First-principles data

Calculations on Ta7V6 (No. 166) with DFT (r2SCAN) yield a permittivity at 633 nm (ε1) of 2.2 and a permittivity at 633 nm (ε2) of 33.